Simulation summary

r²SCAN predicts that orthorhombic AuMg₂Ge [Pmmn] has a spectral reflectance R(λ) at 450 nm of 75 %, a spectral reflectance R(λ) at 550 nm of 80 %, a spectral reflectance R(λ) at 633 nm of 81 % and a spectral reflectance R(λ) at 650 nm of 81 %. r²SCAN predicts that tetragonal SnPd₁₄Sb [P4/mmm] has a spectral reflectance R(λ) at 450 nm of 58 %, a spectral reflectance R(λ) at 550 nm of 60 %, a spectral reflectance R(λ) at 633 nm of 64 % and a spectral reflectance R(λ) at 650 nm of 65 %. r²SCAN gives cubic Zn₂PdZr [F4̄3m] a spectral reflectance R(λ) at 450 nm of 45 %, a spectral reflectance R(λ) at 550 nm of 43 %, a spectral reflectance R(λ) at 633 nm of 52 % and a spectral reflectance R(λ) at 650 nm of 54 %. r²SCAN predicts that LuPd2Sn [Fm-3m] has a spectral reflectance R(λ) at 450 nm of 32 %, a spectral reflectance R(λ) at 550 nm of 59 %, a spectral reflectance R(λ) at 633 nm of 62 % and a spectral reflectance R(λ) at 650 nm of 63 %.